First-principles data

Task: estimate the r2SCAN+rVV10 result for a C atom (in C9H24HfN3; bonded to 2 H, N and C; one of 3 alike) of the adsorbed product of the step Hf(NEtMe)4 → Hf(NEtMe)3* + NEtMe* on hydroxyl-free, siloxane-reconstructed α-quartz SiO2(0001) surface (adsorption density 0.70 nm⁻²) (remark: the product may have lower forms).
Answer: d_C-H 1.10 Å, d_C-N 1.46 Å, d(C–C) 1.53 Å and height h above the top non-H atom of the adsorbate-free slab 2.8 Å